First-principles data

We ran MS-B86bl on Hf substituting for Sc (12-fold site) in Sc4O in Pm-3m (1 in 32) and found that its DOS near EF (about ±0.4 eV) is 1.365 states/eV per atom.
We ran r2SCAN+D3(BJ) on In_Ga^{0} (next to 2 P and 2 Sb) in monoclinic InGa2P2Sb in No. 8 (36-atom cell) and found that its computed width of the largest electronic gap close to EF is 0.850 eV and its computed HOMO-LUMO energy gap ΔEHL is 0.850 eV.